Simulation summary

α-GaN(10-10) slab, slab thickness = 8.3 Å by PBE+D4 => ionisation energy 5.64 eV [observed: GaN (P63mc): ionisation energy = 7.5 eV (p-type; sum of electron affinity and band gap)]